WC predicts that hexagonal Pd$_2$AgCu$_2$In [P$\bar{6}$m2] (pressure: 4 GPa) has a N(E) within ~0.2 eV of E$_F$ of 0.356 states/eV per atom. DFT-r2SCAN gives monoclinic WMo$_2$Te$_6$ [C2/m] (biaxially strained by +2.4% in the (001) plane) (remark: doubtful: the average over energy may be far from the value at the Fermi level itself, and can even change the other way) a N(E) within ~0.2 eV of E$_F$ of 0.570 states/eV per atom. SCAN+rVV10 predicts that beta1-Cu3Al [Fm-3m] (+0.75% biaxial strain in the (110) plane) has a N(E) within ~0.2 eV of E$_F$ of 0.253 states/eV per atom, an average v$_F$ of 12.24 10⁵ m/s, an energy relative to the unstrained structure of 0.327 meV per atom and a mean in-plane stress (negative in compression) of 2.103 GPa. MS1 gives rhombohedral MgIrZn$_2$O$_6$ [R3] (pressure: 5 GPa) a N(E) within ~0.2 eV of E$_F$ of 0.613 states/eV per atom. DFT-HSE06 predicts that rhombohedral LaPd$_4$Al$_3$ [R$\bar{3}$m] has a N(E) within ~0.2 eV of E$_F$ of 0.380 states/eV per atom. SCAN+rVV10 gives tetragonal CuFeBi [P4/nmm] a N(E) within ~0.2 eV of E$_F$ of 0.405 states/eV per atom, a DOS spin polarization near E$_F$ of -27.70 % and a largest atomic spin magnetic moment of 2.835 Bohr magnetons. OFR2 predicts that monoclinic InHfTi$_2$N$_4$ [P2/m] ([001]–[010] shear strain: +2.25%) has a N(E) within ~0.2 eV of E$_F$ of 0.485 states/eV per atom. BLYP gives WV2C [Cmcm] (+3% uniaxial strain along [100], other dimensions held) a N(E) within ~0.2 eV of E$_F$ of 0.513 states/eV per atom. DFT-PBEsol predicts that cubic NbCo$_2$Ir [Fm$\bar{3}$m] (in the NbCo$_2$Al lattice) has a N(E) within ~0.2 eV of E$_F$ of 1.951 states/eV per atom, an average v$_F$ of 1.790 10⁵ m/s, a DOS spin polarization near E$_F$ of -66.93 % and a largest atomic spin magnetic moment of 1.016 Bohr magnetons. rVV10 predicts that rhombohedral Zr$_2$Al$_3$Ni [R$\bar{3}$m] (in the Zr$_2$Fe$_3$Ni lattice) has a N(E) within ~0.2 eV of E$_F$ of 0.919 states/eV per atom. WC predicts that monoclinic Sr$_2$RuCuZn$_6$ [C2/m] (+3% (001) biaxial strain, out-of-plane dimension fixed) has a N(E) within ~0.2 eV of E$_F$ of 0.427 states/eV per atom. N12 predicts that rhombohedral BaMgAgGa [R3m] (+3.6% strain applied along the [0001] axis) has a N(E) within ~0.2 eV of E$_F$ of 0.724 states/eV per atom, an average v$_F$ of 3.637 10⁵ m/s and an axial stress under uniaxial loading (tensile positive) of 1.470 GPa. DFT-r2SCAN gives monoclinic La$_4$Ru$_4$AlGa [C2] (biaxially strained by -2.4% in the (100) plane) a N(E) within ~0.2 eV of E$_F$ of 0.520 states/eV per atom, an energy relative to the unstrained structure of 7.203 meV per atom and a mean in-plane stress (negative in compression) of -1.933 GPa. HSE12 predicts that tetragonal Ta$_2$AuAl [I4/mmm] has a N(E) within ~0.2 eV of E$_F$ of 0.303 states/eV per atom and an average v$_F$ of 7.817 10⁵ m/s. DFT-PBEsol gives β-Nb$_2$C (-3% strain applied along the [11$\bar{2}$0] axis) a N(E) within ~0.2 eV of E$_F$ of 0.444 states/eV per atom, an energy relative to the unstrained structure of 12.89 meV per atom and an axial stress under uniaxial loading (tensile positive) of -9.741 GPa. rev-vdW-DF2 gives hexagonal FePtSi [P6$_3$/mmc] a N(E) within ~0.2 eV of E$_F$ of 0.924 states/eV per atom, a DOS spin polarization near E$_F$ of -63.16 % and a largest atomic spin magnetic moment of 2.393 Bohr magnetons. optB88-vdW predicts that trigonal Mn$_2$SeTe [P3m1] (remark: not the ground state) has a N(E) within ~0.2 eV of E$_F$ of 0.717 states/eV per atom, an average v$_F$ of 1.247 10⁵ m/s, a DOS spin polarization near E$_F$ of -71.14 % and a largest atomic spin magnetic moment of 4.334 Bohr magnetons. DFT-r2SCAN predicts that tetragonal Ta$_5$WMo$_4$ [P4/mmm] has a N(E) within ~0.2 eV of E$_F$ of 0.721 states/eV per atom. OFR2 predicts that trigonal RuCoAg$_2$Al$_6$ [P3m1] (biaxially strained by -3.6% in the (10$\bar{1}$0) plane) has a N(E) within ~0.2 eV of E$_F$ of 0.355 states/eV per atom. SCAN+rVV10 gives tetragonal YPd$_5$Al$_4$ [P4/mmm] (-0.75% strain applied along the [100] axis) (remark: doubtful) a N(E) within ~0.2 eV of E$_F$ of 0.372 states/eV per atom. BEEF-vdW predicts that rhombohedral Sc$_4$AuAg$_2$In [R$\bar{3}$m] has a N(E) within ~0.2 eV of E$_F$ of 0.975 states/eV per atom. DFT-r2SCAN predicts that tetragonal RuPt$_2$Ni$_2$Si$_5$ [P4mm] has a N(E) within ~0.2 eV of E$_F$ of 0.370 states/eV per atom. HSE03 gives HfZrIr2Co2In2 [P-4m2] a N(E) within ~0.2 eV of E$_F$ of 0.276 states/eV per atom, a DOS spin polarization near E$_F$ of 79.44 % and a largest atomic spin magnetic moment of 1.629 Bohr magnetons. DFT-HSE06 predicts that tetragonal PbSn$_2$ZnTe$_4$ [P4mm] (pressure: 2 GPa) has a N(E) within ~0.2 eV of E$_F$ of 0.106 states/eV per atom.